rev-vdW-DF2 run on α-cristobalite SiO2(101) surface with 4.9 single silanol groups per nm², band of the O-H stretch of hydrogen-bonded OH bonded to Si (one mode per cell) at the reacting site after the step O-H* + MoOCl4 → O-MoOCl3* + HCl, cell area 1.6 nm² (remark: not checked against measurements; the product may have lower forms) finished: IIR per cell (E ⊥ surface) = 130 km/mol
PBEsol run on H-terminated Si(100)-(2×1) (one H per dimer atom), band of the antisymmetric deformation of CH3 bonded to N (8 modes per cell) at the reacting site after the step Si-H* + HfCp(NMe2)3 → Si-Hf(C5H5)(NMe2)2* + HNMe2, cell area 1.2 nm² (remark: not checked against measurements; the product may have lower forms) finished: IIR per cell (E ⊥ surface) = 10 km/mol
r2SCAN+rVV10 run on (001) facet of monoclinic HfO2 hydroxylated to 7.6 bridging OH sites per nm², band of the bend of OH bonded to two Hf and Mo (the higher in wavenumber of 2 such; one mode per cell) at the reacting site before the step O-H* + O-MoO2Cl* → (O)2MoO2* + HCl (earlier: MoO2Cl2 binds at O-H and loses Cl as HCl), cell area 1.1 nm² (remark: not checked against measurements) finished: IIR per cell (E ⊥ surface) = 37 km/mol
PBEsol run on β-Si3N4(0001) surface terminated with 6.0 NH2 and 6.0 NH per nm², band of the rock of CH3 bonded to C (the higher in wavenumber of 2 such; 2 modes per cell) at the reacting site after the step Ru(dmbd)(CO)3 → Ru(dmbd)(CO)2* + CO (dmbd = 2,3-dimethylbutadiene), cell area 1.5 nm² (remark: not checked against measurements; the product may have lower forms) finished: IIR per cell (E ⊥ surface) = 11 km/mol